gaseous BHFCl, name: chlorofluoroborane
functional: ωB97M-V//ωB97X-D3(BJ)
energy change on structural relaxation of the cation after vertical ionization: -0.34 eV

gaseous IrCp(py), name: (cyclopentadienyl)(pyridine)iridium
functional: ωB97M-V//ωB97X-D3(BJ)
energy change on relaxation and rearrangement of the cation after vertical ionization: -0.78 eV

gaseous SiMe3(dmp), name: (3-dimethylaminopropyl)trimethylsilane
functional: ωB97M-V//ωB97X-D3(BJ)
energy change on relaxation and rearrangement of the cation after vertical ionization: -0.95 eV

gaseous Ir(PH3), name: (phosphine)iridium
functional: ωB97M-V//ωB97X-D3(BJ)
energy change on structural relaxation of the cation after vertical ionization: -0.16 eV

gaseous SnF4(PMe3), name: tetrafluoro(trimethylphosphine)tin
functional: ωB97M-V//ωB97X-D3(BJ)
energy change on structural relaxation of the cation after vertical ionization: -1.51 eV

gaseous MnF3, name: manganese trifluoride
functional: ωB97M-V//ωB97X-D3(BJ)
energy change on structural relaxation of the cation after vertical ionization: -0.79 eV
energy change on structural relaxation of the anion after vertical electron attachment: -1.09 eV

gaseous PHBr, name: bromohydridophosphorus
functional: ωB97M-V//ωB97X-D3(BJ)
energy change on structural relaxation of the cation after vertical ionization: -0.14 eV
energy change on structural relaxation of the anion after vertical electron attachment: -0.13 eV

gaseous c-C3F6O, name: hexafluoropropylene oxide
functional: ωB97M-V//ωB97X-D3(BJ)
energy change on relaxation and rearrangement of the cation after vertical ionization: -2.01 eV

gaseous Rh(SiH3), name: (silyl)rhodium
functional: ωB97M-V//ωB97X-D3(BJ)
energy change on relaxation and rearrangement of the cation after vertical ionization: -0.95 eV
energy change on structural relaxation of the anion after vertical electron attachment: -0.10 eV

gaseous YS, name: yttrium monosulfide
functional: ωB97M-V//ωB97X-D3(BJ)
energy change on structural relaxation of the cation after vertical ionization: -0.03 eV
energy change on structural relaxation of the anion after vertical electron attachment: -0.06 eV

gaseous Sc(SH), name: (sulfanyl)scandium
functional: ωB97M-V//ωB97X-D3(BJ)
remark: a ground state's spin is unsure; spin-contaminated
energy change on structural relaxation of the cation after vertical ionization: 0.00 eV
energy change on structural relaxation of the anion after vertical electron attachment: -0.11 eV

gaseous MoCl, name: molybdenum monochloride
functional: ωB97M-V//ωB97X-D3(BJ)
energy change on structural relaxation of the cation after vertical ionization: -0.05 eV

gaseous GaFBr2, name: dibromofluorogallium
functional: ωB97M-V//ωB97X-D3(BJ)
energy change on structural relaxation of the cation after vertical ionization: -0.54 eV
energy change on structural relaxation of the anion after vertical electron attachment: -1.29 eV

gaseous Hf(NMe2)2(NEtMe), name: bis(dimethylamido)(ethylmethylamido)hafnium
functional: ωB97M-V//ωB97X-D3(BJ)
energy change on structural relaxation of the cation after vertical ionization: -0.23 eV

gaseous Zr(allyl)Cl3, name: (allyl)trichlorozirconium
functional: ωB97M-V//ωB97X-D3(BJ)
energy change on structural relaxation of the cation after vertical ionization: -0.63 eV
energy change on structural relaxation of the anion after vertical electron attachment: -0.55 eV

gaseous SnHBr2, name: dibromohydridotin
functional: ωB97M-V//ωB97X-D3(BJ)
energy change on structural relaxation of the cation after vertical ionization: -0.95 eV
energy change on structural relaxation of the anion after vertical electron attachment: -0.72 eV

gaseous Fe(C2H4)(CO)4, name: tetracarbonyl(ethylene)iron
functional: ωB97M-V//ωB97X-D3(BJ)
energy change on structural relaxation of the cation after vertical ionization: -0.90 eV

gaseous SiHBr2, name: dibromosilyl radical
functional: ωB97M-V//ωB97X-D3(BJ)
energy change on structural relaxation of the cation after vertical ionization: -1.07 eV
energy change on structural relaxation of the anion after vertical electron attachment: -0.89 eV

gaseous GeF4(NH3), name: amminetetrafluorogermanium
functional: ωB97M-V//ωB97X-D3(BJ)
ΔE for relaxation of the cation from the neutral geometry to a weakly bound fragment complex: -2.65 eV

gaseous CBr3I, name: tribromoiodomethane
functional: ωB97M-V//ωB97X-D3(BJ)
remark: the ion is at best metastable
energy change on relaxation and rearrangement of the cation after vertical ionization: -0.26 eV

gaseous cyclohexanone
functional: ωB97M-V//ωB97X-D3(BJ)
energy change on structural relaxation of the cation after vertical ionization: -0.12 eV

gaseous AlMe(SH), name: methyl(sulfanyl)aluminium
functional: ωB97M-V//ωB97X-D3(BJ)
energy change on structural relaxation of the cation after vertical ionization: -0.85 eV
energy change on structural relaxation of the anion after vertical electron attachment: -0.37 eV

gaseous ZrF4(AsH3), name: (arsine)tetrafluorozirconium
functional: ωB97M-V//ωB97X-D3(BJ)
ΔE for relaxation of the cation from the neutral geometry to a weakly bound fragment complex: -1.83 eV

gaseous HfCl2I, name: dichloroiodohafnium
functional: ωB97M-V//ωB97X-D3(BJ)
energy change on structural relaxation of the cation after vertical ionization: -0.19 eV
energy change on structural relaxation of the anion after vertical electron attachment: -0.06 eV